Calculated properties

crystal  symmetry  method  result
C10H10N4O2S2  #2  r2SCAN+rVV10  first-neighbor distance r(C–S) 1.72 angstrom
CrF5Ga  #15  r2SCAN+U  first-neighbor distance r(Ga–F) 1.87 angstrom; first-neighbor distance r(Cr–F) 1.94 angstrom
AgCuZr  #187  DFT-r2SCAN  first-neighbor distance r(Cu–Ag) 2.62 angstrom; minimum Zr–Zr interatomic distance 2.85 angstrom
AtBr2Tl  #166  r2SCAN+rVV10  first-neighbor distance r(At–Br) 2.79 angstrom; first-neighbor distance r(Tl–Br) 3.27 angstrom
CuTi4Zn3  #123  DFT-r2SCAN  first-neighbor distance r(Ti–Cu) 2.74 angstrom; first-neighbor distance r(Ti–Zn) 2.74 angstrom
V3Mn3Si2  R32  DFT-r2SCAN  first-neighbor distance r(V–Mn) 2.29 angstrom; first-neighbor distance r(Mn–Si) 2.55 angstrom
Ba5Sb2P  C2/c  r2SCAN+rVV10  first-neighbor distance r(Ba–P) 3.13 angstrom; first-neighbor distance r(Ba–Sb) 3.49 angstrom
Ag2Cl6InTl  #146  r2SCAN+rVV10  first-neighbor distance r(In–Cl) 2.53 angstrom; first-neighbor distance r(Ag–Cl) 2.68 angstrom; first-neighbor distance r(Tl–Cl) 3.05 angstrom
ordered RuGa0.2Al0.8  #123  DFT-r2SCAN  first-neighbor distance r(Ru–Al) 2.58 angstrom; first-neighbor distance r(Ru–Ga) 2.59 angstrom
HfNi11P  #12  DFT-r2SCAN  first-neighbor distance r(Ni–P) 2.21 angstrom; minimum Ni–Ni interatomic distance 2.28 angstrom; first-neighbor distance r(Hf–Ni) 2.82 angstrom
rock-salt RbI  Fm-3m  r2SCAN+rVV10  first-neighbor distance r(Rb–I) 3.65 angstrom
vanadyl trifluoride (VOF3)  #8  r2SCAN+rVV10  first-neighbor distance r(V–O) 1.56 angstrom; first-neighbor distance r(V–F) 1.74 angstrom
AmB2Pt6  #191  DFT-r2SCAN  first-neighbor distance r(Pt–B) 2.14 angstrom; first-neighbor distance r(Am–Pt) 3.11 angstrom
AuMn4Pd15  #123  DFT-r2SCAN  first-neighbor distance r(Mn–Pd) 2.74 angstrom; minimum Pd–Pd interatomic distance 2.75 angstrom; first-neighbor distance r(Pd–Au) 2.77 angstrom
Ho7Co6Sn23  P-3m1  DFT-r2SCAN  first-neighbor distance r(Co–Sn) 2.56 angstrom; minimum Sn–Sn interatomic distance 2.90 angstrom; first-neighbor distance r(Ho–Sn) 3.07 angstrom
Hf5In6Ti  #71  DFT-r2SCAN  first-neighbor distance r(Hf–In) 3.06 angstrom; first-neighbor distance r(Hf–Ti) 3.06 angstrom; minimum In–In interatomic distance 3.07 angstrom; minimum Hf–Hf interatomic distance 3.08 angstrom
BiNi2InO6  R3  r2SCAN+U  first-neighbor distance r(Ni–O) 2.04 angstrom; first-neighbor distance r(Bi–O) 2.10 angstrom; first-neighbor distance r(In–O) 2.11 angstrom
MnCr2IrO8  Cmmm  r2SCAN+U  first-neighbor distance r(Mn–O) 1.90 angstrom; first-neighbor distance r(Cr–O) 1.91 angstrom; first-neighbor distance r(Ir–O) 1.93 angstrom
C10H14N2O5  P1  r2SCAN+rVV10  first-neighbor distance r(H–O) 0.97 angstrom; first-neighbor distance r(H–N) 1.03 angstrom; first-neighbor distance r(C–H) 1.09 angstrom; first-neighbor distance r(C–O) 1.23 angstrom; minimum C–C interatomic distance 1.35 angstrom; first-neighbor distance r(C–N) 1.37 angstrom
Y2Co3Ge  P63/mmc  DFT-r2SCAN  minimum Co–Co interatomic distance 2.45 angstrom; first-neighbor distance r(Co–Ge) 2.65 angstrom; first-neighbor distance r(Y–Co) 3.01 angstrom
CO6Pb2S2  #62  DFT-r2SCAN  first-neighbor distance r(C–O) 1.28 angstrom; first-neighbor distance r(S–O) 1.47 angstrom; minimum S–S interatomic distance 2.03 angstrom; first-neighbor distance r(Pb–O) 2.42 angstrom
TlAg2ZrBr8  P2/m  r2SCAN+rVV10  first-neighbor distance r(Zr–Br) 2.63 angstrom; first-neighbor distance r(Ag–Br) 2.74 angstrom; first-neighbor distance r(Tl–Br) 2.82 angstrom
FeMn5O24P6  #1  r2SCAN+U  first-neighbor distance r(P–O) 1.50 angstrom; first-neighbor distance r(Mn–O) 1.83 angstrom; first-neighbor distance r(Fe–O) 1.92 angstrom
AgSrY  #107  DFT-r2SCAN  first-neighbor distance r(Y–Ag) 3.04 angstrom; first-neighbor distance r(Sr–Ag) 3.44 angstrom
O6PtSe2  #205  DFT-r2SCAN  first-neighbor distance r(Se–O) 1.73 angstrom; first-neighbor distance r(Pt–O) 2.00 angstrom
AgO6SbW  #163  DFT-r2SCAN  first-neighbor distance r(W–O) 1.93 angstrom; first-neighbor distance r(Sb–O) 1.99 angstrom; first-neighbor distance r(Ag–O) 2.49 angstrom
NNbTi4  #15  DFT-r2SCAN  first-neighbor distance r(Ti–N) 2.01 angstrom; first-neighbor distance r(Ti–Nb) 2.73 angstrom
GaHfZn  #74  DFT-r2SCAN  minimum Zn–Zn interatomic distance 2.55 angstrom; first-neighbor distance r(Zn–Ga) 2.58 angstrom; first-neighbor distance r(Hf–Ga) 3.01 angstrom
vanadium(V) fluoride (VF5)  #62  r2SCAN+rVV10  first-neighbor distance r(V–F) 1.69 angstrom
Co5Fe3  #107  DFT-r2SCAN  first-neighbor distance r(Fe–Co) 2.41 angstrom; minimum Co–Co interatomic distance 2.44 angstrom
AuCrPd4  #47  DFT-r2SCAN  minimum Pd–Pd interatomic distance 2.67 angstrom; first-neighbor distance r(Cr–Pd) 2.72 angstrom; first-neighbor distance r(Pd–Au) 2.81 angstrom
RuY2Zn  #123  DFT-r2SCAN  first-neighbor distance r(Y–Ru) 3.00 angstrom; first-neighbor distance r(Y–Zn) 3.00 angstrom